DFT results

| compound | space group | case | functional | vacuum work function [eV] |
|---|---|---|---|---|
| CrZr₂N₃ | Immm | (010) surface, 9.0 Å film | HISS | 2.1 |
| IrScO₄ | P2₁/c | (010) surface, 7.6 Å film | optB86b-vdW | 6.2 |